{"formula": "Ti2AlN", "sg": "P63/mmc", "case": "Sc migration by the vacancy mechanism, on Al's site, paired with a vacancy of Al", "xc": "RPBE on r2SCAN geometries", "remark": "the same calculation in r2SCAN missed its lab check; an upper bound", "extrinsic diffusion activation energy (fixed vacancy concentration) [eV]": 0.74}
{"formula": "NbAl3", "sg": "I4/mmm, no. 139", "case": "migration of the N interstitial", "xc": "PBEsol on rescaled r2SCAN geometries", "remark": "not checked against measurements", "classical energy barrier to three-dimensional migration (no ZPE) [eV]": 1.41, "3D diffusion barrier with r2SCAN zero-point correction [eV]": 1.39}
{"formula": "near-interface V_O plus Cl for Al2O3 on As-terminated In0.5Ga0.5As(001)", "case": "1.0 Å deep in a-Al2O3 from interface 1 (top As-terminated (001) surface of In0.5Ga0.5As)", "xc": "HSE06", "remark": "one site in one model; includes a wider rearrangement of the stack; not checked against measurements", "chlorine binding energy (positive when bound, relative to the free atom) for a charge-conserving reaction at q = 0 [eV]": 1.58, "binding energy with respect to free atomic chlorine (positive if favorable) for a Fermi level at the In0.5Ga0.5As valence band edge [eV]": 2.46, "BE w.r.t. free Cl atom (positive = bound, midgap EF in In0.5Ga0.5As) [eV]": 2.20, "chlorine binding energy referenced to the isolated atom in the n-type limit (Fermi energy at the CBM of In0.5Ga0.5As, positive if favorable) [eV]": 1.94}
{"formula": "wurtzite AlN co-doped with Li (12.5% of cation sites) and Hf (25% of cation sites)", "case": "σ = 0, Al30Hf12Li6N48 SQS (one configuration), homogeneous P reversal, wurtzite → h-BN-like → inverted wurtzite", "xc": "r2SCAN", "remark": "the same calculation in r2SCAN+rVV10 missed its lab check; real films switch at far lower fields", "intrinsic coercive field from the maximum slope of the switching path, forward [MV/cm]": 6.3, "theoretical intrinsic coercivity from the steepest slope of the polarization-reversal path, backward [MV/cm]": 8.0}
{"formula": "bare W(110) slab", "case": "Cl atom (bonded to Si, and to W of the surface; one of 3 alike) of intact adsorbed SiCl4, surface coverage 0.88 nm⁻²", "xc": "r2SCAN ΔSCF on r2SCAN+rVV10 geometries", "remark": "its lab check passed, but had no case like this; at best metastable, as a reacted form is lower", "Cl 2p3/2 core-level binding energy (CLBE, Fermi-level reference, aligned to one measured peak) [eV]": 200.76}
{"formula": "(0001) face of ruthenium with 25% of its hcp hollows filled by oxygen in a 2×2 superstructure", "case": "Si atom (bonded to 4 I, and to O of the surface) of intact adsorbed SiI4, surface coverage 0.99 nm⁻²", "xc": "r2SCAN+rVV10", "remark": "at best metastable, as a reacted form is lower", "minimum bond distance r_min(Si–I) [Å]": 2.52, "longest Si–I bond length [Å]": 2.70, "length of the Si-O bond to the substrate [Å]": 1.68, "z coordinate relative to the highest non-hydrogen atom of the slab without adsorbate [Å]": 1.8}
{"formula": "CHF3 adsorbed on the clean p(2×2) Si0.5Ge0.5(100) surface with buckled dimers", "case": "associative (non-dissociative) adsorption at 0.82 nm⁻²", "xc": "r2SCAN+rVV10", "remark": "one random arrangement of the alloy", "slab deformation energy [eV]": 0.00, "molecular deformation energy on adsorption [eV]": 0.00, "interaction energy (E_int) of the distorted fragments, adsorbate and surface [eV]": -0.27, "nonlocal correlation contribution to the adsorption energy (dispersion) [eV]": -0.15, "adsorption ΔZPE [eV]": 0.01, "harmonic wavenumber of the highest-frequency adsorbate mode [cm-1]": 3114}
{"formula": "Si2Cl6* → SiCl2SiCl3* + Cl* on the Si-terminated NbSi2(10-12) surface with 3.3 N(CH3)2/nm² preadsorbed", "case": "periodic surface cell of 1.53 square nanometres", "xc": "rev-vdW-DF2", "remark": "the layer rearranges into a higher form than its reference, and a lower one may exist; the search may have missed a lower arrangement of the layer; getting through the layer probably has a higher barrier", "r(Si···Cl) of the scissile bond in the transition structure [Å]": 2.86, "magnitude of the imaginary vibrational wavenumber at the saddle point, slab kept rigid [cm-1]": 40, "net QTAIM charge on the adsorbate in the transition state [e]": -1.14, "change in forward activation energy on including zero-point energy [eV]": -0.04}
{"formula": "the reaction SiH3N(C(CH3)(NCH(CH3)2))(CH(CH3)2)* → SiH2N(C(CH3)(NCH(CH3)2))(CH(CH3)2)* + H* on Co(0001)", "xc": "rev-vdW-DF2", "remark": "not checked against measurements; a lower, chelated state may have been missed", "reaction energy E_rxn, non-interacting separate adsorbates [eV]": -2.38}
{"formula": "B2H6 on a fluorinated bixbyite In2O3(111) slab with 3.4 F in bridging sites per nm²", "case": "associative (non-dissociative) adsorption at 0.56 nm⁻²", "xc": "r2SCAN+rVV10", "remark": "at best metastable, as a reacted form is lower in r2SCAN+rVV10", "length of the shortest adsorbate-to-surface H-In bond [Å]": 2.37, "largest Δr(B–H) upon adsorption [Å]": 0.015}
{"formula": "single Ru adatom at a close-packed step on vicinal Nb(110)", "xc": "PBEsol", "remark": "the same calculation in r2SCAN+rVV10 missed its lab check on metal adatoms; the adatom is metastable, as it's lower once it enters or rearranges the surface", "E_ads(step foot) relative to the gas-phase atom (negative = exothermic) [eV]": -7.853}
{"formula": "interstitial H in amorphous In-Sn oxide (In:Sn = 9:1)", "case": "mean over sites", "xc": "r2SCAN", "remark": "a learned potential made the glass; not checked against measurements; leaves out levels buried in the valence band, so may be too shallow; some of its traps are shallow in r2SCAN, and may ionise in a larger cell", "EKS − E_CBM of the filled defect level, charge -1, hydroxyl plus two trapped electrons [eV]": 0.03}
{"formula": "TiB2", "sg": "P6/mmm, no. 191", "case": "V_Ti–N complex, nearest neighbors of N: 2 B", "xc": "r2SCAN", "N LVM energy (lowest of 3 modes, fixed host) [meV]": 38, "intermediate ħω of the three localized N modes in a rigid host lattice [meV]": 51, "energy of the highest of the three local vibrational modes of N in a frozen host lattice [meV]": 97}
{"formula": "three-step thermal ALD of Pt on the Pt(111) surface with sequential Pt(CH3)2(CO)2, O3 and H2 exposures", "case": "doses: 10 Pa for 2 s then 100 Pa for 10 s then 100 Pa for 10 s, with 5 s purges", "xc": "a mean-field microkinetic model on r2SCAN+rVV10//rev-vdW-DF2 (worse than guessing on published processes)", "remark": "this model missed its lab check; the model has no sink for the precursor's carbon, so any that stays limits growth; saturation is unsure, as dense layers rebuild the surface; self-limited growth", "net growth per cycle (GPC) of Pt at 100 °C [atoms/nm²]": 8.1, "net growth per cycle (GPC) of Pt at 200 °C [atoms/nm²]": 10, "net growth per cycle (GPC) of Pt at 300 °C [atoms/nm²]": 7.1, "net growth per cycle (GPC) of Pt at 400 °C [atoms/nm²]": 5.4}
{"formula": "amorphous In-Zn oxide (In:Zn = 1:2)", "case": "O atom (bonded to 2 In and 2 Zn; 2.91 Å from the defect) at an O vacancy holding one H (charge +1; as H on metal; the missing O was bonded to 1 In and 3 Zn; nearest metals Zn at 1.9 Å, Zn at 2.0 Å, In at 2.3 Å, Zn at 2.6 Å and Zn at 3.4 Å)", "xc": "HSE06 on r2SCAN geometries", "remark": "such values missed their lab check; a learned potential made the glass", "¹⁷O NMR quadrupolar coupling parameter C_Q [MHz]": 2.45}
{"formula": "gas-phase abstraction SiH(N(CH3)2)3 + CH3 → Si(N(CH3)2)3 + CH4", "xc": "ωB97X-D3(BJ)", "length of the new carbon–hydrogen bond in the second reaction product [Å]": 1.10, "C-H Mayer BO (bond formed, product 2)": 1.00, "partial atomic charge of carbon in the second product (Hirshfeld method) [e]": -0.17}